DFT results

## MoSn3O6 (space group #14)
r²SCAN+rVV10 results
net spin moment: 0.00 Bohr magnetons per atom

## NiBSb2 (space group Cmmm)
r²SCAN+rVV10 results
atomic volume: 18.1 Å^3/atom

## SnAlInO5 (space group #10)
r²SCAN+rVV10 results
mass density: 6.32 g cm⁻³
signed distance to the hull of all other phases (positive above): 37 meV per atom
cohesive energy: 5.36 eV/atom

## AlPO4 (space group #181)
r2SCAN results
mass density: 2.37 g cm⁻³
signed distance to the hull of all other phases (positive above): 14 meV per atom
cohesive energy: 5.90 eV/atom
lab value: AlPO4 (trigonal, P3121): density = 2.56 g/cm³ (single crystal, 298 K)